1. Ca8Mg4Pd11AuAs16 (#119): DFT-r2SCAN lattice parameter a 8.523 Å, lattice parameter c 21.76 Å